First-principles data

1. beta-Si3N4 (P63/m), started as P63/m: PBE energy relative to the P31c structure -0.02 meV/atom